DFT results

MVS predicts that Ti3Se5 (No. 15) (remark: doubtful: the average over energy may be far from the value at the Fermi level itself, and can even change the other way) has a D(E) averaged from about 0.4 eV below to about 0.4 eV above EF of 0.688 states/eV per atom.
WC predicts that TiCoSi (No. 62) ([100] axis strained uniaxially by -1%) has a D(E) averaged from about 0.4 eV below to about 0.4 eV above EF of 0.765 states/eV per atom.